Computed values

With DFT (r2SCAN), we obtain for interstitial C near the interface of SiO2 on 4H-SiC(1-100) (5.1 Å into the amorphous SiO2 from interface 2, bonded to 1 O + 1 Si at charge +2, bonded to 1 O + 2 Si at charge -2) (remark: one site in one model; includes a wider rearrangement of the stack; the defect moves or rebonds away from this site; not converged with the cell's size; the same calculation in HSE06 missed its lab check) a trap energy E$_T$ − E$_V$ for the +2/0 transition, with E$_V$ of 4H-SiC of 0.72 eV.